Relaxed structures from a DFT study of these cases:
- an O vacancy with added N near the interface of amorphous HfO2 on amorphous In2O3
- an O vacancy near the interface of amorphous HfO2 on amorphous In2O3

They can include metastable forms and reference structures, such as a clean host or a free molecule. Learned potentials proposed many of the starting structures, and made any amorphous part.

A periodic cell (Hf40In52NO157, charge +1, net moment 2 μB), relaxed in r2SCAN:
250
Lattice="11 0 0 0 11 0 0 0 26.2338" pbc="T T T"
O 10.878 9.493 0.013
Hf 7.71 8.145 0.222
Hf 5.588 5.477 0.337
O 9.517 7.145 0.262
O 5.83 9.465 0.257
O 10.993 4.576 0.424
O 3.897 6.448 0.519
In 9.831 0.237 0.624
O 1.067 0.831 0.568
In 1.808 5.702 0.585
O 7.73 0.876 0.738
O 2.724 3.685 0.985
O 2.791 9.68 1.109
In 5.731 0.34 1.393
In 0.772 2.908 1.42
In 4.308 8.288 1.414
O 3.784 1.274 1.589
O 6.513 7.172 1.646
O 8.668 9.337 1.67
O 9.914 1.981 1.887
In 10.727 8.324 1.903
In 7.937 2.855 2.049
O 5.581 4.598 2.11
O 1.52 7.253 2.086
In 2.133 0.146 2.456
O 6.106 2.011 2.643
In 4.192 3.058 2.705
O 1.033 4.753 2.906
O 8.26 4.701 3.06
O 0.206 10.181 3.076
O 5.635 10.151 3.221
O 1.385 1.947 3.291
In 7.494 9.156 3.34
O 4.261 7.483 3.388
In 6.501 5.924 3.457
In 10.166 5.322 3.621
O 10.034 7.443 3.742
In 2.367 6.422 3.794
In 10.302 1.397 3.909
O 8.264 1.959 4.082
O 3.509 4.491 4.186
O 7.164 7.556 4.515
O 2.691 10.533 4.499
In 6.354 0.923 4.56
O 4.354 1.97 4.647
O 10.438 3.396 4.749
In 1.581 3.588 4.676
In 4.247 9.019 4.848
O 7.913 10.403 4.94
In 0.808 9.561 5.04
O 2.253 8.019 5.293
O 6.424 4.982 5.409
In 8.313 3.561 5.485
O 1.282 5.564 5.584
O 10.738 0.447 5.697
O 9.248 5.468 5.69
In 8.969 7.498 5.654
In 4.814 3.68 5.814
In 3.218 0.837 6.13
O 6.708 2.364 6.208
O 5.118 10.652 6.154
O 1.852 2.535 6.461
O 10.386 8.861 6.477
O 4.636 7.872 6.63
In 9.02 10.527 6.656
In 10.771 4.914 7.04
In 2.638 6.699 7.004
In 6.035 6.297 7.132
O 4.193 5.153 7.247
O 7.597 7.854 7.201
O 9.659 3.059 7.415
In 0.349 1.546 7.54
O 4.236 2.288 7.46
O 1.903 10.845 7.605
In 6.028 1.315 7.85
In 5.762 9.284 7.852
O 7.436 10.726 8.061
O 1.588 5.002 8.155
O 10.124 6.469 8.307
O 10.156 0.051 8.406
In 2.97 3.559 8.506
O 7.3 5.106 8.574
O 1.745 7.671 8.617
In 0.385 9.216 8.592
O 4.741 10.895 8.994
In 8.293 7.113 9.087
O 5.933 7.591 9.099
In 8.708 3.434 9.313
O 1.544 2.104 9.377
In 2.689 0.26 9.585
O 6.661 2.329 9.584
In 0.717 6.048 9.736
O 9.581 8.812 9.722
O 10.457 4.33 9.929
In 8.66 10.761 9.987
In 6.047 4.432 10.143
O 4.059 4.066 10.18
O 1.364 9.934 10.489
O 9.367 1.758 10.632
In 5.643 0.754 10.831
O 6.758 9.976 10.817
In 0.387 2.887 11.063
In 5.74 7.951 11.132
O 7.913 7.229 11.182
O 7.845 4.228 11.261
O 3.658 0.922 11.353
O 3.622 7.399 11.414
O 1.643 4.733 11.5
O 0.462 7.143 11.49
O 5.719 5.812 11.733
In 9.668 8.228 11.832
In 3.64 5.297 11.911
In 2.017 8.569 11.927
O 9.073 10.261 12.089
In 8.311 2.574 12.391
O 6.737 1.201 12.511
O 1.022 1.612 12.732
O 10.239 3.658 12.837
In 7.643 5.778 12.778
In 3.122 2.033 13.002
In 0.202 5.501 12.97
O 4.446 3.551 13.123
O 5.899 8.697 13.118
In 10.572 0.035 13.247
In 7.239 10.283 13.244
O 9.45 6.769 13.419
O 0.226 9.057 13.365
O 3.17 8.962 13.689
O 9.29 1.584 14.003
O 7.252 3.705 14.145
O 3.882 5.892 14.086
O 1.52 4.021 14.242
O 6.45 6.256 14.499
Hf 4.675 7.781 14.466
O 3.669 0.843 14.631
Hf 0.144 2.663 14.612
Hf 5.319 4.345 14.783
O 0.719 6.489 14.762
O 8.652 9.268 14.75
In 2.217 10.32 14.893
O 0.532 0.534 15.106
O 6.938 0.454 15.147
Hf 10.412 8.068 15.168
Hf 2.35 5.526 15.527
Hf 7.981 2.322 15.565
O 9.712 3.702 15.637
O 1.19 8.814 15.843
O 3.56 3.866 15.931
O 5.877 8.428 15.903
Hf 5.001 0.778 16.206
O 5.915 2.699 16.196
O 9.148 6.596 16.225
O 3.316 7.224 16.21
Hf 7.079 6.949 16.458
N 3.814 9.877 16.528
Hf 8.119 10.217 16.513
O 9.167 0.964 16.587
O 0.911 2.437 16.588
O 5.69 5.402 16.67
O 10.054 9.498 16.93
Hf 9.382 4.821 17.267
Hf 0.104 0.761 17.422
O 8.028 3.32 17.436
O 1.675 5.077 17.36
Hf 2.283 8.416 17.492
O 6.262 10.81 17.47
O 3.672 1.236 17.625
Hf 2.55 3.164 17.656
O 7.779 8.467 17.688
Hf 6.236 4.068 17.997
O 1.489 10.374 17.963
O 0.532 7.461 18.122
O 7.614 5.706 18.226
O 4.399 3.494 18.546
O 10.562 4.472 18.785
Hf 9.918 8.673 18.835
O 8.463 10.433 18.815
O 1.502 1.709 18.944
O 10.095 1.559 19.052
Hf 6.553 9.719 19.117
O 3.205 9.102 19.239
Hf 2.922 0.181 19.378
Hf 1.135 5.848 19.381
O 3.04 6.465 19.374
O 5.827 7.88 19.369
O 2.128 3.949 19.634
O 9.009 7.266 19.894
O 4.979 10.792 19.889
Hf 0.23 2.949 20.134
O 6.136 4.494 20.074
Hf 7.127 6.435 20.229
O 10.477 9.931 20.277
Hf 8.937 0.621 20.443
Hf 4.099 3.655 20.529
Hf 4.003 7.682 20.504
O 7.205 1.817 20.598
O 0.472 7.453 20.649
O 3.646 1.718 20.8
O 7.184 10.244 21.055
O 0.268 4.932 21.18
O 1.922 10.766 21.206
O 9.579 2.508 21.342
O 8.434 5.155 21.268
O 5.461 6.672 21.495
Hf 5.636 0.788 21.553
Hf 0.84 9.12 21.747
Hf 7.457 3.509 21.829
O 3.209 4.764 21.94
Hf 9.881 6.557 21.852
O 1.088 2.489 21.982
O 7.793 7.596 22.009
O 2.765 8.067 22.033
O 5.378 2.863 22.142
O 9.313 0.143 22.389
O 10.002 8.543 22.651
O 4.253 10.928 22.723
Hf 2.472 1.077 22.816
Hf 8.042 9.572 22.893
Hf 1.316 4.46 23.01
O 6.455 4.806 23.176
O 0.648 6.474 23.198
Hf 10.23 1.803 23.292
Hf 6.472 6.821 23.39
O 6.779 0.337 23.509
O 8.206 2.791 23.514
Hf 4.435 4.419 23.606
O 6.154 8.851 23.631
O 0.81 0.609 23.811
O 3 2.84 23.791
O 1.154 9.046 23.828
O 9.216 6.286 23.898
O 10.759 3.676 24.003
O 4.551 6.457 23.953
Hf 2.616 7.32 24.009
O 2.504 5.234 24.488
Hf 5.025 10.313 24.537
Hf 10.471 7.879 24.694
O 8.575 9.021 24.807
O 3.138 0.449 24.859
O 3.521 8.926 24.909
O 9.364 1.141 25.025
Hf 7.435 1.788 25.109
In 9.41 4.768 25.347
O 6.886 6.563 25.414
O 4.993 3.891 25.49
O 5.49 1.133 25.585
O 1.275 7.36 25.608
Hf 1.786 10.107 25.564
In 3.557 2.255 25.871
O 7.838 3.612 26.195

A periodic cell (Hf40In52NO157, charge +3, net moment 2 μB), relaxed in r2SCAN:
250
Lattice="11 0 0 0 11 0 0 0 26.2338" pbc="T T T"
O 7.823 3.68 0.002
O 10.892 9.495 0.028
O 9.549 7.155 0.306
Hf 7.727 8.143 0.25
O 5.857 9.435 0.262
O 0.095 4.561 0.414
Hf 5.712 5.415 0.355
In 1.903 5.699 0.541
O 4.008 6.391 0.491
In 9.841 0.259 0.628
O 1.084 0.794 0.605
O 7.736 0.916 0.731
O 2.786 3.677 0.992
O 2.849 9.64 1.127
In 5.762 0.31 1.413
In 4.355 8.229 1.419
In 0.828 2.905 1.457
O 3.815 1.251 1.594
O 6.591 7.095 1.638
O 8.683 9.36 1.676
O 9.947 1.995 1.898
In 10.76 8.307 1.941
In 7.954 2.832 2.09
O 5.638 4.547 2.131
O 1.569 7.217 2.064
In 2.174 0.119 2.479
O 6.132 1.968 2.678
In 4.228 3.026 2.728
O 1.053 4.72 2.927
O 8.283 4.664 3.119
O 0.252 10.144 3.088
O 5.673 10.107 3.229
O 1.423 1.922 3.312
O 4.319 7.426 3.388
In 7.551 9.142 3.37
In 6.509 5.904 3.489
In 10.195 5.308 3.651
In 2.399 6.387 3.788
O 10.053 7.431 3.762
In 10.341 1.389 3.924
O 8.301 1.916 4.099
O 3.543 4.466 4.194
O 7.19 7.54 4.534
O 2.733 10.5 4.504
In 6.377 0.888 4.586
O 4.376 1.942 4.666
In 1.621 3.564 4.694
O 10.474 3.38 4.791
In 4.284 8.983 4.843
O 7.928 10.372 4.982
In 0.844 9.534 5.055
O 2.285 7.987 5.284
O 6.439 4.963 5.433
In 8.327 3.546 5.473
O 1.313 5.546 5.584
O 10.777 0.42 5.702
O 9.261 5.453 5.701
In 8.98 7.479 5.69
In 4.838 3.651 5.831
In 3.25 0.806 6.139
O 6.736 2.346 6.217
O 5.151 10.625 6.166
O 1.888 2.513 6.479
O 10.41 8.836 6.496
O 4.653 7.844 6.63
In 9.057 10.522 6.67
In 10.801 4.869 7.011
In 2.654 6.671 7.007
In 6.036 6.271 7.145
O 7.588 7.823 7.243
O 4.204 5.123 7.263
O 9.685 3.032 7.429
In 0.38 1.525 7.546
O 4.266 2.257 7.481
O 1.936 10.813 7.598
In 5.777 9.264 7.849
In 6.066 1.301 7.864
O 7.468 10.707 8.09
O 1.593 4.959 8.156
O 10.145 6.424 8.29
O 10.2 0.023 8.411
In 2.991 3.534 8.503
O 7.313 5.108 8.604
In 0.41 9.168 8.575
O 1.787 7.622 8.658
O 4.783 10.88 9.011
In 8.334 7.072 9.089
O 5.854 7.587 9.135
In 8.731 3.44 9.302
O 1.573 2.077 9.394
In 2.726 0.237 9.567
O 6.678 2.337 9.601
In 0.711 5.998 9.73
O 9.589 8.776 9.713
O 10.459 4.307 9.993
In 8.705 10.757 9.969
O 4.089 4.072 10.178
In 6.075 4.442 10.179
O 1.388 9.902 10.43
O 9.381 1.764 10.603
In 5.66 0.782 10.833
O 6.768 9.992 10.889
In 0.412 2.827 11.08
In 5.842 7.964 11.145
O 7.911 7.192 11.189
O 7.849 4.248 11.304
O 3.674 0.887 11.357
O 1.642 4.714 11.497
O 0.436 7.111 11.486
O 5.704 5.813 11.814
In 9.641 8.227 11.824
In 3.631 5.164 11.941
In 1.91 8.6 11.923
O 3.671 7.41 11.951
O 9.101 10.29 12.035
In 8.351 2.562 12.339
O 6.731 1.254 12.543
O 1.021 1.559 12.811
O 10.252 3.635 12.843
In 7.603 5.761 12.867
In 3.147 1.922 13.044
In 0.177 5.491 12.956
O 4.461 3.462 13.17
O 5.919 8.695 13.157
In 7.237 10.325 13.197
O 9.395 6.769 13.441
O 0.164 8.985 13.361
In 10.435 10.932 13.452
O 3.002 9.17 13.627
O 9.253 1.614 14.009
Hf 4.37 7.744 14.03
O 3.796 5.765 14.063
O 7.236 3.857 14.216
O 1.51 4.026 14.222
Hf 0.156 2.657 14.592
O 6.287 6.431 14.64
O 8.755 9.516 14.627
O 3.694 0.855 14.755
Hf 5.256 4.36 14.826
O 0.649 6.445 14.811
In 2.193 10.403 15.02
Hf 10.346 8.025 15.148
O 6.929 0.486 15.21
O 0.486 0.554 15.211
Hf 7.991 2.375 15.538
Hf 2.296 5.47 15.518
O 9.724 3.708 15.624
O 4.908 9.28 15.592
O 1.118 8.853 15.871
O 3.545 3.831 15.955
O 3.263 7.244 16.034
O 5.92 2.708 16.211
O 9.006 6.506 16.18
Hf 5.061 0.874 16.309
N 4.026 9.648 16.392
Hf 7.044 6.804 16.524
Hf 8.152 10.296 16.497
O 9.229 1.019 16.571
O 0.953 2.527 16.594
O 5.634 5.312 16.764
O 9.771 9.069 16.884
O 7.019 8.666 17.037
Hf 9.404 4.795 17.273
O 8.057 3.293 17.434
O 1.746 5.116 17.404
Hf 0.09 0.913 17.47
Hf 2.17 8.232 17.471
O 3.529 1.103 17.612
Hf 2.582 3.183 17.688
O 6.239 10.991 17.695
Hf 6.28 4.017 18.068
O 0.442 7.335 18.072
O 1.048 10.263 18.133
O 7.662 5.654 18.242
O 4.463 3.337 18.55
O 8.569 10.397 18.668
O 10.602 4.494 18.797
Hf 10.069 8.771 18.914
O 3.165 9.253 18.887
O 1.478 1.74 18.981
O 10.044 1.654 19.062
O 5.728 7.707 19.075
Hf 6.663 9.523 19.059
O 2.892 6.828 19.256
Hf 2.812 0.176 19.383
Hf 1.164 5.858 19.41
O 8.332 7.947 19.45
O 2.206 3.986 19.641
O 6.091 4.524 20.11
Hf 0.218 2.99 20.174
O 4.957 10.136 20.235
Hf 7.073 6.532 20.253
Hf 8.935 0.614 20.433
Hf 4.058 8.059 20.366
O 10.434 10.037 20.435
Hf 4.172 3.549 20.543
O 0.091 7.491 20.542
O 3.845 1.55 20.636
O 7.168 1.808 20.586
O 7.325 10.23 20.991
O 8.517 5.194 21.1
O 0.323 4.927 21.212
O 1.914 10.754 21.241
O 9.569 2.526 21.359
O 5.457 7.016 21.429
Hf 5.696 0.633 21.565
Hf 7.473 3.536 21.769
Hf 0.802 9.118 21.794
O 3.265 4.708 21.915
O 2.675 8.089 21.887
O 1.147 2.48 21.963
Hf 9.906 6.456 22.036
O 7.906 7.5 22.016
O 5.384 2.836 22.172
O 9.284 0.199 22.429
O 10.013 8.524 22.744
O 4.242 10.988 22.783
Hf 2.448 1.054 22.883
Hf 8.109 9.585 22.898
Hf 1.398 4.419 23.018
O 6.452 4.924 22.974
O 0.748 6.497 23.126
Hf 10.211 1.834 23.318
Hf 6.406 6.912 23.372
O 6.781 0.365 23.463
O 8.165 2.875 23.512
Hf 4.482 4.411 23.57
O 6.19 8.926 23.557
O 0.779 0.645 23.845
O 3.002 2.843 23.799
O 4.522 6.476 23.834
O 1.184 9.09 23.829
Hf 2.62 7.337 23.931
O 10.778 3.713 23.971
O 9.346 6.257 24.003
O 2.546 5.246 24.483
Hf 5.035 10.323 24.552
Hf 10.498 7.929 24.772
O 8.578 9.038 24.831
O 3.126 0.448 24.909
O 3.556 8.919 24.864
O 9.346 1.225 25.048
Hf 7.41 1.857 25.114
O 5.096 3.866 25.43
In 9.473 4.74 25.427
O 6.881 6.6 25.361
O 5.506 1.118 25.59
O 1.335 7.383 25.584
Hf 1.826 10.075 25.63
In 3.603 2.26 25.883

A periodic cell (Hf40In52NO157, charge +4, net moment 1 μB), relaxed in r2SCAN:
250
Lattice="11 0 0 0 11 0 0 0 26.2338" pbc="T T T"
O 10.887 9.466 0.043
Hf 7.72 8.128 0.235
O 9.536 7.154 0.334
O 5.859 9.441 0.254
O 0.07 4.518 0.445
Hf 5.686 5.403 0.358
In 1.921 5.613 0.469
O 3.982 6.378 0.536
In 9.797 0.212 0.605
O 1.085 0.743 0.595
O 7.725 0.897 0.709
O 2.764 3.628 0.981
O 2.776 9.518 1.197
In 0.811 2.789 1.323
In 5.777 0.305 1.408
In 4.426 8.23 1.428
O 3.817 1.211 1.588
O 6.543 7.131 1.652
O 8.656 9.369 1.679
O 9.93 1.947 1.869
In 10.677 8.346 1.952
In 7.955 2.848 2.075
O 5.627 4.54 2.137
O 1.485 7.117 2.088
In 2.176 0.111 2.483
O 6.143 1.962 2.668
In 4.223 3.002 2.721
O 1.102 5 2.891
O 8.294 4.728 3.002
O 0.257 10.151 3.094
O 1.438 2 3.24
O 5.654 10.096 3.22
O 4.301 7.46 3.41
In 7.529 9.139 3.382
In 6.536 5.897 3.481
In 10.164 5.354 3.618
O 10.034 7.469 3.768
In 10.344 1.417 3.896
In 2.482 6.42 3.882
O 8.311 1.992 4.107
O 3.542 4.46 4.184
O 7.194 7.534 4.546
O 2.721 10.536 4.506
In 6.386 0.915 4.585
O 10.517 3.442 4.645
O 4.386 1.954 4.66
In 1.63 3.598 4.682
In 4.288 9.026 4.861
O 7.937 10.417 4.949
In 0.843 9.574 5.081
O 2.286 8.027 5.318
O 6.468 4.957 5.425
In 8.351 3.555 5.532
O 1.353 5.554 5.613
O 10.764 0.462 5.682
O 9.296 5.458 5.69
In 8.987 7.486 5.709
In 4.854 3.66 5.831
In 3.251 0.83 6.144
O 6.74 2.347 6.229
O 5.151 10.64 6.161
O 1.874 2.532 6.457
O 10.401 8.867 6.495
O 4.66 7.859 6.636
In 9.045 10.55 6.66
In 10.828 4.913 7.045
In 6.052 6.282 7.141
In 2.685 6.704 7.055
O 7.594 7.832 7.248
O 4.228 5.137 7.254
O 9.687 3.065 7.371
In 0.388 1.533 7.545
O 4.26 2.275 7.472
O 1.928 10.827 7.582
In 6.055 1.307 7.872
In 5.775 9.273 7.869
O 7.461 10.714 8.082
O 1.629 4.998 8.173
O 10.165 6.475 8.295
O 10.189 0.044 8.4
In 2.999 3.546 8.514
O 7.329 5.114 8.594
In 0.389 9.174 8.587
O 1.795 7.654 8.684
O 4.772 10.891 9.005
In 8.336 7.084 9.101
O 5.86 7.585 9.138
In 8.726 3.438 9.287
O 1.577 2.086 9.382
In 2.716 0.239 9.567
O 6.677 2.348 9.598
O 9.579 8.796 9.72
In 0.725 6.012 9.752
O 10.486 4.287 9.906
In 8.694 10.769 9.971
O 4.098 4.088 10.178
In 6.085 4.46 10.179
O 1.372 9.918 10.434
O 9.376 1.775 10.591
In 5.653 0.79 10.839
O 6.76 9.999 10.875
In 0.409 2.84 11.072
O 7.911 7.202 11.194
In 5.839 7.969 11.151
O 7.866 4.264 11.29
O 3.667 0.897 11.351
O 1.634 4.73 11.488
O 0.428 7.124 11.495
O 5.707 5.818 11.816
In 9.635 8.242 11.837
In 3.631 5.171 11.944
O 3.669 7.415 11.948
In 1.909 8.611 11.923
O 9.09 10.303 12.04
In 8.346 2.574 12.336
O 6.731 1.262 12.54
O 1.018 1.57 12.803
O 10.253 3.647 12.823
In 7.604 5.766 12.87
In 3.144 1.925 13.045
In 0.178 5.503 12.97
O 4.456 3.467 13.166
O 5.915 8.706 13.158
In 7.233 10.335 13.206
O 9.394 6.775 13.448
O 0.161 8.996 13.361
In 10.44 10.945 13.442
O 3 9.174 13.628
O 9.255 1.625 14.003
Hf 4.369 7.75 14.034
O 3.795 5.771 14.064
O 7.236 3.859 14.209
O 1.506 4.038 14.218
Hf 0.155 2.665 14.588
O 6.287 6.435 14.637
O 8.749 9.511 14.633
O 3.694 0.858 14.754
Hf 5.255 4.361 14.823
O 0.649 6.452 14.822
In 2.191 10.407 15.02
O 6.931 0.488 15.206
O 0.487 0.562 15.204
Hf 10.342 8.032 15.151
Hf 7.993 2.377 15.536
Hf 2.298 5.475 15.522
O 9.723 3.713 15.62
O 4.905 9.288 15.598
O 1.115 8.859 15.871
O 3.543 3.832 15.954
O 3.262 7.248 16.037
O 5.922 2.709 16.208
O 9.011 6.508 16.187
Hf 5.063 0.874 16.305
N 4.019 9.649 16.397
Hf 7.047 6.802 16.52
Hf 8.148 10.296 16.499
O 9.228 1.017 16.569
O 0.951 2.532 16.591
O 5.636 5.311 16.761
O 9.774 9.074 16.892
O 7.02 8.659 17.047
Hf 9.407 4.793 17.275
O 8.059 3.293 17.433
O 1.75 5.117 17.412
Hf 0.094 0.911 17.461
Hf 2.164 8.238 17.468
O 3.537 1.103 17.614
Hf 2.582 3.181 17.686
O 6.243 10.988 17.69
Hf 6.28 4.014 18.065
O 0.447 7.337 18.086
O 1.073 10.271 18.12
O 7.66 5.651 18.245
O 4.463 3.337 18.551
O 8.564 10.389 18.675
O 10.603 4.487 18.802
Hf 10.062 8.76 18.918
O 3.159 9.234 18.902
O 1.48 1.737 18.977
O 10.046 1.641 19.061
O 5.725 7.704 19.094
Hf 6.658 9.519 19.058
O 2.901 6.807 19.28
Hf 2.816 0.166 19.373
Hf 1.168 5.851 19.415
O 8.333 7.937 19.46
O 2.207 3.978 19.649
O 6.096 4.512 20.116
Hf 0.218 2.979 20.167
O 4.952 10.146 20.224
Hf 7.073 6.523 20.253
Hf 8.934 0.601 20.428
Hf 4.055 8.045 20.375
O 10.439 10.024 20.437
Hf 4.168 3.542 20.54
O 3.84 1.546 20.644
O 7.168 1.795 20.588
O 0.094 7.478 20.56
O 7.318 10.214 20.997
O 8.519 5.185 21.106
O 0.323 4.915 21.224
O 1.92 10.735 21.24
O 9.57 2.514 21.357
O 5.456 6.997 21.444
Hf 5.692 0.626 21.557
Hf 7.478 3.524 21.763
Hf 0.8 9.108 21.802
O 3.263 4.694 21.932
O 2.675 8.074 21.909
O 1.143 2.464 21.966
Hf 9.908 6.442 22.041
O 7.908 7.485 22.027
O 5.387 2.826 22.176
O 9.282 0.182 22.426
O 10.016 8.508 22.759
O 4.245 10.971 22.785
Hf 2.446 1.03 22.876
Hf 8.11 9.567 22.894
Hf 1.398 4.397 23.014
O 6.46 4.902 22.991
O 0.741 6.473 23.153
Hf 10.219 1.811 23.302
Hf 6.401 6.892 23.371
O 6.785 0.348 23.469
O 8.18 2.869 23.511
Hf 4.493 4.38 23.567
O 6.195 8.906 23.571
O 0.776 0.611 23.825
O 3.01 2.812 23.804
O 4.52 6.445 23.854
Hf 2.623 7.315 23.936
O 1.185 9.054 23.852
O 10.796 3.68 23.993
O 9.345 6.236 24.022
O 2.537 5.218 24.503
Hf 5.035 10.307 24.547
Hf 10.498 7.896 24.781
O 8.584 9.028 24.84
O 3.118 0.399 24.925
O 3.564 8.886 24.89
O 9.353 1.209 25.041
Hf 7.412 1.828 25.089
O 5.075 3.859 25.446
In 9.462 4.686 25.408
O 6.867 6.586 25.377
O 5.5 1.109 25.578
O 1.339 7.358 25.616
Hf 1.835 10.013 25.646
In 3.618 2.224 25.866
O 7.812 3.651 26.224

A periodic cell (Hf40In52NO157, charge +2, net moment 1 μB), relaxed in r2SCAN:
250
Lattice="11 0 0 0 11 0 0 0 26.2338" pbc="T T T"
O 10.902 9.499 0.024
O 5.864 9.454 0.247
O 9.552 7.177 0.324
Hf 7.734 8.148 0.255
O 0.058 4.56 0.423
Hf 5.613 5.469 0.351
O 3.932 6.45 0.535
In 9.852 0.249 0.622
O 1.099 0.815 0.579
In 1.851 5.706 0.608
O 7.752 0.885 0.722
O 2.775 3.68 0.994
O 2.838 9.656 1.118
In 5.767 0.328 1.389
In 0.82 2.898 1.436
In 4.369 8.281 1.456
O 3.816 1.258 1.584
O 6.532 7.169 1.668
O 8.678 9.359 1.693
O 9.946 1.985 1.885
In 10.735 8.329 1.945
In 7.96 2.838 2.057
O 5.612 4.584 2.118
O 1.528 7.248 2.106
In 2.168 0.129 2.465
O 6.13 1.993 2.651
In 4.219 3.042 2.711
O 1.051 4.742 2.909
O 8.281 4.683 3.075
O 0.231 10.177 3.089
O 5.65 10.121 3.207
O 1.418 1.932 3.299
O 4.281 7.461 3.416
In 7.515 9.136 3.367
In 6.522 5.906 3.478
In 10.186 5.321 3.636
In 2.383 6.414 3.809
O 10.03 7.443 3.771
In 10.331 1.389 3.909
O 8.289 1.932 4.082
O 3.53 4.476 4.189
O 7.17 7.54 4.546
O 2.711 10.516 4.5
In 6.365 0.904 4.565
O 4.37 1.951 4.65
In 1.605 3.578 4.679
O 10.461 3.387 4.76
In 4.258 9.003 4.869
O 7.903 10.383 4.97
In 0.823 9.556 5.059
O 2.259 8.011 5.314
O 6.436 4.962 5.423
In 8.326 3.54 5.479
O 1.293 5.556 5.58
O 10.747 0.435 5.699
O 9.25 5.453 5.692
In 8.969 7.482 5.694
In 4.825 3.662 5.818
In 3.231 0.825 6.13
O 6.723 2.343 6.21
O 5.127 10.634 6.164
O 1.865 2.524 6.464
O 10.388 8.853 6.497
O 4.636 7.856 6.65
In 9.028 10.531 6.667
In 10.78 4.886 7.021
In 2.64 6.684 7.017
In 6.028 6.28 7.137
O 4.193 5.136 7.248
O 7.574 7.833 7.241
O 9.658 3.044 7.412
In 0.359 1.535 7.539
O 4.246 2.276 7.467
O 1.913 10.829 7.588
In 6.039 1.307 7.858
In 5.756 9.271 7.872
O 1.583 4.979 8.147
O 7.442 10.715 8.087
O 10.122 6.448 8.291
O 10.17 0.039 8.409
In 2.978 3.55 8.505
O 7.296 5.115 8.594
In 0.381 9.181 8.581
O 1.766 7.639 8.658
O 4.753 10.893 9.004
In 8.303 7.087 9.1
O 5.862 7.595 9.152
In 8.702 3.438 9.301
O 1.549 2.094 9.374
In 2.698 0.254 9.564
O 6.648 2.346 9.591
In 0.698 6.01 9.729
O 9.565 8.793 9.716
O 10.45 4.306 9.945
In 8.671 10.766 9.977
O 4.059 4.124 10.169
In 6.052 4.454 10.172
O 1.367 9.916 10.428
O 9.351 1.773 10.606
In 5.632 0.785 10.839
O 6.736 9.994 10.873
In 0.384 2.845 11.066
O 7.896 7.21 11.202
In 5.808 7.974 11.177
O 3.644 0.941 11.336
O 7.839 4.254 11.285
O 1.636 4.726 11.491
O 0.426 7.12 11.473
O 5.701 5.824 11.788
In 9.627 8.235 11.831
In 1.902 8.61 11.926
In 3.628 5.22 11.959
O 3.672 7.446 11.951
O 9.063 10.299 12.047
In 8.318 2.58 12.36
O 6.709 1.256 12.532
O 0.99 1.578 12.763
O 10.239 3.656 12.833
In 7.594 5.764 12.859
In 3.107 1.988 13.023
In 0.189 5.501 12.957
O 4.452 3.503 13.138
O 5.9 8.73 13.19
In 7.231 10.339 13.23
O 0.134 8.997 13.309
O 9.401 6.755 13.437
In 10.467 10.965 13.387
O 2.975 9.2 13.629
O 9.249 1.61 13.994
O 3.82 5.81 14.088
Hf 4.355 7.825 14.126
O 7.241 3.818 14.197
O 1.52 4.025 14.225
Hf 0.134 2.677 14.579
O 6.348 6.423 14.605
O 3.644 0.943 14.728
O 8.742 9.438 14.656
Hf 5.258 4.315 14.832
O 0.678 6.45 14.788
In 2.199 10.462 15.035
Hf 10.338 8.019 15.128
O 6.973 0.462 15.177
O 0.476 0.592 15.164
Hf 2.319 5.487 15.539
Hf 7.966 2.336 15.555
O 9.709 3.695 15.624
O 4.836 9.451 15.6
O 1.077 8.863 15.772
O 3.543 3.845 15.949
O 3.289 7.282 16.041
O 5.915 2.675 16.2
O 9.081 6.487 16.211
Hf 5.048 0.666 16.259
Hf 7.1 6.778 16.473
N 3.898 9.822 16.494
Hf 8.171 10.264 16.514
O 9.244 0.982 16.568
O 0.942 2.54 16.594
O 5.668 5.318 16.727
O 9.825 9.058 16.928
O 7.018 8.609 17.067
Hf 9.406 4.748 17.293
Hf 0.141 0.918 17.437
O 1.768 5.112 17.426
Hf 2.222 8.437 17.353
O 8.067 3.247 17.453
O 6.367 10.981 17.632
O 3.672 1.24 17.694
Hf 2.617 3.134 17.696
O 1.438 10.411 17.816
Hf 6.28 4 18.037
O 0.622 7.417 18.132
O 7.66 5.631 18.224
O 4.436 3.505 18.568
O 8.573 10.333 18.7
O 10.609 4.479 18.812
Hf 10.056 8.668 18.937
O 10.066 1.621 19.046
O 1.493 1.684 18.976
Hf 6.634 9.556 19.06
O 5.714 7.759 19.21
O 2.995 9.064 19.174
Hf 2.936 0.142 19.346
Hf 1.206 5.825 19.396
O 8.364 7.862 19.475
O 3.093 6.399 19.553
O 2.164 3.903 19.66
O 4.962 10.461 19.977
O 6.15 4.494 20.117
Hf 0.25 2.952 20.165
Hf 7.077 6.496 20.273
O 10.549 10.017 20.32
Hf 8.947 0.588 20.397
Hf 4.15 3.617 20.547
Hf 4.008 7.81 20.457
O 7.212 1.794 20.56
O 0.12 7.449 20.563
O 3.769 1.634 20.712
O 7.273 10.202 20.997
O 8.536 5.181 21.123
O 0.346 4.907 21.226
O 1.958 10.739 21.241
O 9.584 2.499 21.346
Hf 5.676 0.7 21.511
O 5.483 6.873 21.516
Hf 7.506 3.513 21.761
Hf 0.845 9.11 21.781
O 1.131 2.454 21.986
O 3.267 4.717 21.965
Hf 9.933 6.441 22.035
O 7.912 7.492 22.023
O 2.671 8.03 21.985
O 5.421 2.826 22.153
O 9.328 0.142 22.365
O 10.032 8.517 22.722
O 4.286 10.935 22.735
Hf 2.491 1.039 22.837
Hf 8.098 9.566 22.885
Hf 1.401 4.399 23.038
O 6.498 4.862 23.047
O 0.714 6.45 23.194
Hf 10.245 1.788 23.285
Hf 6.478 6.854 23.416
O 6.818 0.325 23.473
O 8.207 2.822 23.496
Hf 4.504 4.392 23.596
O 6.196 8.871 23.575
O 0.823 0.598 23.821
O 3.027 2.826 23.798
O 1.181 9.048 23.845
O 4.578 6.437 23.945
O 10.789 3.659 23.989
O 9.295 6.25 24.005
Hf 2.635 7.301 24.001
O 2.551 5.22 24.509
Hf 5.057 10.305 24.532
Hf 10.499 7.91 24.768
O 8.578 9.011 24.822
O 3.162 0.433 24.871
O 3.561 8.912 24.875
O 9.375 1.138 25.008
Hf 7.448 1.791 25.083
In 9.462 4.693 25.384
O 6.903 6.568 25.425
O 5.064 3.877 25.477
O 5.518 1.119 25.568
O 1.32 7.361 25.616
Hf 1.83 10.087 25.593
In 3.595 2.247 25.874
O 7.866 3.596 26.204
